Computed values

| formula | case | theory | permanent electric dipole moment [D] |
|---|---|---|---|
| gaseous V(O)Et3 | name: triethyloxovanadium | ωB97M-V without VV10//ωB97X-D3(BJ) | 2.67 |